SiO2 on polar-face GaN, Ga atom (bonded to 3 N at 1.93 to 1.94 Å; 1.9 Å from the defect's centre; 3.4 Å into the GaN from the interface at the Ga face (0001) of GaN) at an N vacancy (charge +1; 3.9 Å into the GaN from the interface at the Ga face (0001) of GaN) in a stack | r2SCAN ΔSCF on HSE06 geometries (remark: atoms' shifts narrowly missed their lab check; one small model of the interface) | E_B(Ga 2p) − ⟨E_B⟩(Ga 2p inside defect-free GaN): 0.42 eV
H_i in a-In-Zn-O (In:Zn = 1:2), S3 (156-atom structural model) | HISS + transition-state theory with r2SCAN prefactors (remark: a learned potential made the glass; the activation energy is too high, to judge by measurements) | activation energy for defect diffusion (charge +1, 100–400 °C): 1.29 eV | log10 D_0 (cm²/s), q = +1, 100–400 °C: -0.6
near-interface hydrogen interstitial in a-SiO2/ML-MoS2, 0.4 Å into monolayer MoS2 from interface 1, bonded to 1 O in charge state +1 and to 1 H in charge state -1 | HSE06+D3(BJ) (remark: one site in one model; a metastable level; the defect moves or rebonds away from this site; its depth differs with its charge; this method missed its lab check; includes rebonding) | frozen-geometry 0 → -1 transition level above the valence-band top of monolayer MoS2: 2.12 eV | E_relax after vertical transition (0 → -1): 0.62 eV | ΔQ (0/-1): 7.4 amu^½ Å
6-layer WS2 slab with layer registry AbA BcB CaC AbA CaC BcB, anions in capitals, stacking order: bottom → top, anions: uppercase | r2SCAN+rVV10 | interlayer spacing between layers 1 and 2 from the bottom (nearest atomic planes): 3.130 angstrom | interlayer spacing between layers 2 and 3 from the bottom (nearest atomic planes): 3.119 angstrom | interlayer spacing between layers 3 and 4 from the bottom (nearest atomic planes): 3.117 angstrom | interlayer spacing between layers 4 and 5 from the bottom (nearest atomic planes): 3.118 angstrom | interlayer spacing between layers 5 and 6 from the bottom (nearest atomic planes): 3.129 angstrom
gas-phase dissociative ionization Mg(OH)(Me-amd) + e⁻ → Mg(OH)⁺ + Me-amd + 2 e⁻, Me-amd: N,N'-dimethylacetamidinato | PBE0-D3(BJ)//ωB97X-D3(BJ) (remark: not checked against measurements) | thermodynamic threshold (T = 0 K): 11.67 eV
Ti(0001) with a terrace I density of 3.4 per nm², etch step *TiI + *I → TiI2(g) (the Ti is an adatom, and takes I from the terrace), 1.19 nm² slab cell | rev-vdW-DF2//r2SCAN+rVV10 (remark: not checked against measurements; its electronic state is in doubt; r2SCAN+rVV10's magnetism here may be an artefact) | energy change to the adsorbed product in its lowest-energy binding mode found: -0.22 eV
bixbyite In2O3 (space group No. 206), Ga-C pair (Ga_In–C_O), ground-state structure at each charge state q | HSE06 (remark: the supercell may bias an open shell's anisotropy; not checked against measurements) | thermodynamic transition level ε(+3/+2) relative to the valence band maximum at a hydrostatic volumetric strain of -1.5%: 2.197 eV | thermodynamic transition level ε(+3/+2) relative to the valence band maximum at a hydrostatic volumetric strain of +1.5%: 2.298 eV | thermodynamic transition level +3/+2 above the valence band edge for -2% biaxial strain on (001), in the most stable defect orientation: 2.090 eV | thermodynamic transition level +3/+2 above the valence band edge for +2% biaxial strain on (001), in the most stable defect orientation: 2.287 eV | Fermi level above E_V at which the stable charge state changes between +3 and +2, for the lowest-energy defect orientation at -1% strain under uniaxial stress along [110]: 2.220 eV | Fermi level above E_V at which the stable charge state changes between +3 and +2, for the lowest-energy defect orientation at +1% strain under uniaxial stress along [110]: 2.251 eV
otherwise H-covered Si(110), band of the antisymmetric Sn-H stretch of SnH3 bonded to Si (one mode per cell) at the reacting site after the step SnH4(g) → SnH3* + H* (at two bonded surface atoms (bare Si and bare Si)), 1.3 nm² cell | PBEsol (remark: the product may have lower forms) | average bond length for the stretching mode: 1.720 angstrom
am-SiO2 with a surface OH concentration of 4.1 per nm², Cl atom (in a molecule with no bond to the surface; bonded to Si; one of 2 alike) of intact adsorbed SiMe2Cl2, at a coverage of 0.69/nm² | r2SCAN+rVV10 (remark: one small patch, and a learned potential made the glass; the surface is metastable, as it has a lower form) | bonded Cl–Si distance: 2.07 angstrom | height h above the top non-H atom of the adsorbate-free slab: -0.7 angstrom
elementary step Rh(CH2CHCH2)3* → Rh(CH2CHCH2)2* + CH2CHCH2* on Rh(111) at an I precoverage of 3.8 nm⁻², slab cell with a surface area of 1.57 nm² | r2SCAN+rVV10//rev-vdW-DF2 (remark: this method puts whole depositions too far uphill; the slab's lower magnetic state isn't used) | energy change of the surface reaction, each species adsorbed on its own: -2.10 eV
SiClI(ads) → SiI(ads) + Cl(ads) on CoSi2(110) with mixed Co/Si termination | harmonic transition-state theory on rev-vdW-DF2 (remark: this method missed its lab check on barriers; the barrier may be too low, as DFT didn't follow the whole path) | log10(k_f/s⁻¹) at 200 °C: 8.5 | log10(k_f/s⁻¹) at 300 °C: 9.2 | log10(k_f/s⁻¹) at 400 °C: 9.7 | log10(k_rev/s⁻¹) at 300 °C, per site at unit coverages: 6.9
zinc-blende GaP (space group F-43m), Ta on Ga's site, in its lowest form at each charge | DD-r2SCAN (remark: the spin is unsure; not checked against measurements) | lowest principal value of the force dipole tensor at defect charge q = -1, Fermi level at the top of the valence band (positive when it dilates the crystal): 2.6 eV | intermediate principal value of the force dipole tensor (elastic dipole, positive for dilation of the crystal) in the -1 charge state, E_F at the valence band top: 2.6 eV | largest principal value of the elastic dipole tensor in charge state -1 with the Fermi level at the VBM (positive for lattice expansion): 5.2 eV